Computed values

C substitutional at the S site of freestanding single-layer GaS was studied in HSE06 (remark: such sites, shapes and spins missed their lab check), where its total magnetic moment (spin only) in charge state -2 equals 0.0 μ_B, its nearest-neighbor distance of the C atom (to Ga) in the -2 charge state equals 1.92 Å and its atomic charge of C by Bader partitioning, total charge -2 equals -1.44 e.

Within scalar-relativistic PBE0, the K + Fe system (two neutral atoms in free space) (lowest state found, E(AB) − E(A) − E(B)) (remark: not checked against measurements) is found to have a pair potential V(r) at r = 1.1 Å of 43.20 eV, a pair potential V(r) at r = 1.2 Å of 28.11 eV, a pair potential V(r) at r = 1.3 Å of 18.34 eV, a pair potential V(r) at r = 1.4 Å of 12.09 eV, a pair potential V(r) at r = 1.5 Å of 8.196 eV and a pair potential V(r) at r = 1.6 Å of 5.621 eV.

Within LAK on r²SCAN geometries, an O atom (bonded to 4 In; to 3 In without the defect; 2.60 Å from the defect) at interstitial H (charge -1; as H on metal; nearest metals In at 1.8 Å, In at 1.9 Å, In at 2.6 Å, Zn at 3.2 Å and In at 3.6 Å) in InGaZnO4 (amorphous, quench rate = 270 K/ps) (remark: such values missed their lab check; a learned potential made the glass; usually not the lowest form at this charge) is found to have an oxygen-17 quadrupolar coupling C_Q of 1.43 MHz.

Within r²SCAN+rVV10, Pd on In's site in zinc-blende InAs (F-43m) (remark: the spin is unsure; a lower state may be missing) is found to have a no. of unpaired e⁻ (charge 0) of 1 and a Pd local moment for q = 0 (PAW sphere) of 0.31 μ_B.

Within B2GP-PLYP-D3(BJ)//ωB97X-D3(BJ), dissociative ionization of gas-phase YCl3(CO) by electron impact to give YCl2(CO)⁺ + Cl + 2e⁻ (remark: not checked against measurements) is found to have a minimum energy thermochemically required for the reaction at 0 K of 11.61 eV.

Within rev-vdW-DF2, SiH4 adsorbed on clean tetragonal W2N(001) (β-Mo2N type) (coverage 0.68 per nm², reacted: split into SiH (on W) and 3 × H (on W), 3 Si-H bonds opened) (remark: the same calculation in r2SCAN+rVV10 missed its lab check; the surface is metastable, as it has a lower form) is found to have an energy of reactive adsorption from the gas phase, negative for exothermic adsorption of -3.53 eV.

Within scalar-relativistic ωB97M-V, a pair of neutral W atoms in vacuum (lowest state found, E(AB) − E(A) − E(B)) (remark: not checked against measurements; lacks spin-orbit coupling, which matters here) is found to have a pair potential V(r) at r = 1.1 Å of 155.6 eV, a pair potential V(r) at r = 1.2 Å of 91.58 eV, a pair potential V(r) at r = 1.3 Å of 52.64 eV, a pair potential V(r) at r = 1.4 Å of 28.87 eV, a pair potential V(r) at r = 1.5 Å of 14.54 eV and a pair potential V(r) at r = 1.6 Å of 6.146 eV.

The (110) surface plane of titanium silicide TiSi (No. 62) (outer planes as cut: Ti/Si/Si/Ti at depths of 0.0/0.4/0.7/1.1 Å, axes: 6.5 × 3.6 × 5.0 Å) was studied in RPBE//rev-vdW-DF2 (remark: not checked against measurements), where its WF equals 3.9 eV.

Within r²SCAN-D4//PBE0-D3(BJ), the gas-phase reaction W(OMe)6 + NH3 → W(NH2)(OMe)5 + MeOH (remark: not checked against measurements; the barrier from the reactants' complex may be much higher) is found to have a Δ‡H (one step, 298 K, from separated reactants) of 79.4 kJ mol⁻¹.

Within HSE06, N on O's site in amorphous Ga-Zn oxide (Ga:Zn = 1:5) (at an O site originally bonded to Zn at 1.85 Å, Zn at 1.94 Å, Zn at 2.02 Å, Zn at 2.44 Å) (remark: a learned potential made the glass; not checked against measurements, and a related check on crystals missed; a single hole may be bound too weakly; one site in one model; includes a lasting rearrangement of the glass) is found to have a (+1/0) thermodynamic transition level below the conduction band edge of 0.88 eV, a (0/-1) thermodynamic transition level below the conduction band edge of 0.91 eV, a (+1/0) thermodynamic transition level above the valence band edge of 1.66 eV and a (0/-1) thermodynamic transition level above the valence band edge of 1.63 eV.

Within HSE06, polar orthorhombic (Pca21) ZrO2 with La on 6.25% of the cation sites and compensating vacancies on 1.56% of the O sites (zero external stress, one Zr30La2O63 SQS supercell, one domain, index 1 for the long axis and 3 for the polar axis, pointing along P relative to fluorite) (remark: not checked against measurements) is found to have a piezoelectric tensor component d33 of -1.7 pm/V, a piezoelectric tensor component d31 of -4.8 pm/V, a piezoelectric tensor component d32 of -2.8 pm/V, a piezoelectric tensor component d15 of -6.3 pm/V, a piezoelectric tensor component d24 of 7.0 pm/V and a d33,f of a substrate-clamped film along the c axis of -3.89 pm/V.

Within transition-state theory on r²SCAN+rVV10, the reaction CH3O3S* → CH3O2S* + O* at a full inhibitor layer of methanesulfonic acid (bound by MeSO3H → CH3SO3* + ½ H2; 5.4 per nm²) on clean (111) facet of Cu (supercell area of 1.48 nm²) (remark: this method missed its lab check on layers' densities and losses; other bonds change too; the initial surface has a lower form) is found to have an Arrhenius activation energy for the forward reaction (250 °C) of 1.63 eV, a base-10 logarithm of the forward frequency factor in s⁻¹ at 250 °C of 13.4, a log10 of the forward rate constant in s⁻¹ at 250 °C of -2.4 and a base-10 logarithm of the per-site forward rate in s⁻¹ at 250 °C, assuming no reverse reaction of -2.4.

Iron incorporated on the indium sublattice (FeIn) in bixbyite In2O3 (charge +1, spin 2, on the In site with 6 O at a mean 2.19 Å, about C2 symmetry, nucleus: In with 6 O at 2.17 to 2.21 Å, 3.36 Å from the atom with the most spin, mean of 2 alike) was studied in r²SCAN on HSE06 geometries (remark: the isotropic part lacks core polarization), where its Fermi contact hyperfine parameter a of ¹¹⁵In equals 3.56 MHz and its ¹¹⁵In dipolar hyperfine coupling T (A∥ = A_iso + 2T) equals 0.58 MHz.

Within CCSD(T)//ωB97X-D3(BJ), the silylation channel of the gas-phase Ti(CH3)Cl3 + SiH4 reaction leading to Ti(SiH3)Cl3 + CH4 (remark: not checked against measurements; its basis overbinds saddles with such heavy atoms, so the barrier is probably too low) is found to have an enthalpy of the singlet transition state relative to the separated reactants at 298 K of 115.9 kJ mol⁻¹.

the dissociation of cyclo[CH2CHCHCHCHCHCHCH]* into cyclo[CCH2CHCHCHCHCHCH]* and H* on the Si-terminated PtSi(011) surface (axes b < a < c) was studied in RPBE//rev-vdW-DF2, where its Ea from the adsorbed reactant equals 0.70 eV.

Within r2SCAN, cobalt interstitial migration in tantalum carbide TaC (No. 225) is found to have a Bader charge on Co at the saddle point of -0.17 e, a local magnetic moment on Co in the transition state of 0.0 μ_B, a V_rel (saddle point) of 17.0 Å^3, a nearest cobalt-carbon distance at the transition state of 1.82 Å and a nearest cobalt-tantalum distance at the transition state of 2.03 Å.